Simulation summary

AgAu2 (No. 71) / GGA-PBEsol / lattice constant a: 2.854 Å / lattice constant b: 4.097 Å / lattice constant c: 8.643 Å / density: 16.49 g/cm³ / mean distance to the nearest neighbour: 2.854 Å / shortest distance from Au to its first shell of neighbours: 2.854 Å
Pt2NiPdGe2Si2 (No. 6) / GGA-PBEsol / lattice constant a: 5.491 Å / lattice constant b: 3.554 Å / lattice constant c: 6.049 Å / density: 10.64 g/cm³ / mean distance to the nearest neighbour: 2.401 Å / β of the conventional cell: 90.10 °
ordered Na0.5Li0.5Ta0.5Nb0.5O3 (No. 146), -0.8% biaxial strain in the (0001) plane / GGA-PBE / lattice constant a: 5.346 Å / lattice constant c: 14.01 Å / density: 5.746 g/cm³ / mean distance to the nearest neighbour: 1.976 Å / shortest distance from Li to its first shell of neighbours: 2.200 Å / longest distance from Li to its first shell of neighbours: 2.238 Å
HfWTe8 (No. 89), -0.75% biaxial strain in the (001) plane / GGA-PBE / lattice constant a: 6.556 Å / lattice constant c: 7.025 Å / density: 7.606 g/cm³ / mean distance to the nearest neighbour: 2.867 Å / shortest distance from W to its first shell of neighbours: 2.857 Å / longest distance from W to its first shell of neighbours: 2.857 Å